{"compound": "amorphous In-Ga-Zn oxide (In:Ga:Zn = 3:1:1)", "system": "Ga atom (bonded to 5 O; 3.61 Å from the defect) at an O vacancy holding one H (charge +1; as H on metal; the missing O was bonded to 3 In; nearest metals In at 2.1 Å, In at 2.1 Å, In at 2.1 Å, Ga at 3.5 Å and In at 3.8 Å)", "method": "r²SCAN", "remark": "such values missed their lab check; a learned potential made the glass", "quadrupole coupling C_Q of ⁷¹Ga [MHz]": -13.9, "field-gradient asymmetry η": 0.71}
{"compound": "a-InGaZnO4 at a low density of 4.75 g/cm³", "system": "O atom (bonded to 1 In, 1 Ga and 1 Zn; 3.27 Å from the defect) at an O vacancy (charge +2; the missing O was bonded to 1 In and 2 Ga; nearest metals In at 2.0 Å, Ga at 2.7 Å, Ga at 3.0 Å, Ga at 3.2 Å and Ga at 3.7 Å)", "method": "LAK on r2SCAN geometries", "remark": "such values missed their lab check; a learned potential made the glass; includes a lasting rearrangement of the glass", "quadrupole coupling C_Q of ¹⁷O [MHz]": 4.75}